DFT results

* gas-phase protolysis Pt(MeCp)(CH3)3 + CH3SH → Pt(CH3S)(MeCp)(CH3)2 + CH4: ωB97X-D3(BJ) new Pt–S bond length in the first product 2.29 angstrom, Mayer bond order of the new Pt-S bond in the first product 0.90, Pt Hirshfeld charge (first product) 0.47 e, H-C distance (new bond, second product) 1.10 angstrom, Mayer bond order of the second product's new hydrogen–carbon bond 1.00